Simulation summary

Zn3S2Se in P3m1, under biaxial strain of +1.5% in the (0001) plane by PET-OMAD-S+D3(BJ) (machine-learned potential) => strain energy per atom 4.070 meV atom⁻¹, half-trace of the in-plane stress tensor (compression negative) 2.177 GPa
vanadium tantalum niobium carbide VTa2NbC4 in P4/mmm by DFT (r2SCAN) => ρ 10.74 g/cm3, mean nearest-neighbour distance 2.150 Å, a 3.119 Å, unit-cell parameter c 8.804 Å, average distance from the V site to its 6 nearest neighbors 2.182 Å
CaNi3Al2 in P6/mmm, at 8 GPa by DFT (r2SCAN) => volume per atom 14.0 Å³ per atom
SiSe2 in I-42d, external pressure of 1.5 GPa by DFT (PBEsol) => minimum optical phonon frequency ω_min at the Γ point (imaginary modes negative) 70.79 cm-1, directionally averaged lattice thermal conductivity κL at 300 K 4.597 W/(m·K), 300 K lattice thermal conductivity (LTC) transverse to the c axis 4.111 W/(m·K), c-axis κ_lat at 300 K 5.567 W/(m·K), mean phonon thermal conductivity κph at 300 K, excluding phonon-isotope scattering 4.770 W/(m·K)